Within rev-vdW-DF2, the reaction Rh(cod)(Cp)* + O* → Rh(cyclo[CH2CH2CHCHCH2CHCHCH])(Cp)* + OH* on Rh(211) (cod: 1,5-cyclooctadiene) (remark: this method puts whole depositions too far uphill) is found to have a reaction energy with each species adsorbed separately of -1.33 eV.

elemental tantalum [Im-3m] (shear plane (110), shear direction [001], remaining stresses zero) was studied in r2SCAN (remark: past the first instability in r2SCAN), where its minimum phonon frequency over q-points commensurate with a small supercell at a shear strain of 17.5% (excluding acoustic modes at Γ, imaginary given as negative) equals -0.95 THz and its minimum phonon frequency over q-points commensurate with a small supercell at a shear strain of 28% (excluding acoustic modes at Γ, imaginary given as negative) equals -2.17 THz.

Within HSE06, the (Cu_{i} + N_{O}) complex in α-quartz silicon(IV) oxide (lowest-energy configuration for each charge state) (remark: not checked against measurements) is found to have a transition level ε(+/2+) measured from the VBM of 0.66 eV.

An O atom (bonded to 3 In; 3.88 Å from the defect) at interstitial H (charge -1; as H on metal; nearest metals Zn at 1.6 Å, In at 2.1 Å, In at 3.1 Å, In at 3.6 Å and Zn at 3.6 Å) in amorphous In-Zn-O with In:Zn = 2:1 was studied in LAK on r²SCAN geometries (remark: such values missed their lab check; a learned potential made the glass; usually not the lowest form at this charge; the sign means little, as η is near 1), where its ¹⁷O quadrupole coupling C_Q (eQV_zz/h) equals -4.20 MHz.